We ran PBEsol on Zr_{V} (next to 4 Cr and 4 V) in Cr1 V3 [Fm-3m, #225] (substituted fraction x = 1/24) and found that its DOS within ~0.4 eV of E_F is 1.354 states/eV per atom.
In the lab, TiO2 (rutile, P42/mnm) shows a mean surface energy of 2.2 J/m² (calorimetry). When the (100) surface of rutile (titanium dioxide) (9.2 Å thick) is calculated with PBEsol, the E_surf is 0.83 J m-2.
We ran PBE on neutral Zr_{Hg} in Cu1 Hg1 Zr4 [P4/mmm, #123] (supercell of 24 atoms) and found that its DOS within ~0.4 eV of E_F is 0.937 states/eV per atom.
We ran LDA on a sheet of ordered In0.5Ga0.5Se [R3m, #160] (thickness 1 layer) and found that its cleavage energy is 0.23 J m-2.